DFT results

| crystal | space group | system | functional | remark | result |
|---|---|---|---|---|---|
| Cu2Fe | #69 | - | DFT (r2SCAN) | not the ground state | electronic DOS in a window of about ±0.4 eV centered on the Fermi energy 0.774 states/eV per atom; largest atomic spin magnetic moment 2.727 μ_B |
| Al5N2Sb3 | Cm | on the lattice of Ga5N2Sb3 | optPBE-vdW | - | electronic DOS in a window of about ±0.2 eV centered on the Fermi energy 0.122 states/eV per atom |
| CdVI4 | #12 | - | revTPSS | - | calculated Eg 0.8 eV |
| W3S2Se2Te2 | #156 | P3m1 ordering, 4% unlike pairs | rev-vdW-DF2 | - | formation energy per atom -0.5 eV atom⁻¹ |
| double perovskite NbLaCa2O6 | - | +0.5% axial strain in the [001] direction | PET-MAD-S 1.6 (machine-learned potential) | - | E(ε) − E(0) 0.128 meV per atom; uniaxial stress (tension positive) 0.597 GPa |
| Mn7Fe | Fm-3m | - | WC | - | electronic DOS in a window of about ±0.2 eV centered on the Fermi energy 1.413 states/eV per atom |
| Pt2HfSe3Te3 | #157 | - | rev-vdW-DF2 | - | electron band mass 0.48 m_e |
| Co21Mn2B6 | #225 | +1.5% isotropic strain within the (001) plane | DFT (PBEsol) | - | ρ_calc 8.517 g/cm3; average nearest-neighbor distance ⟨dNN⟩ 2.087 angstrom; minimum distance from Mn to its nearest neighbors 2.335 angstrom; longest center-to-vertex distance in the Mn coordination polyhedron 2.335 angstrom; strain perpendicular to the (001) plane -1.289 % |
| Ge13C3 | R3m | - | DFT (r2SCAN) | - | formation energy per atom 0.4 eV atom⁻¹ |
| ZnPbMg2S4 | #156 | at the lattice parameters of Mg2HgZnS4 | DFT (r2SCAN) | doubtful | harmonic mean of the directional hole effective masses 1.339 m_e |
| OsBe4Ge | #216 | - | HSEsol | - | calculated Eg 0.0 eV |
| Li2TlAsS4 | I-42m | +1.5% biaxial strain in the (100) plane, other dimensions held | DFT (PBEsol) | doubtful | harmonic mean of the directional hole effective masses 0.731 m_e |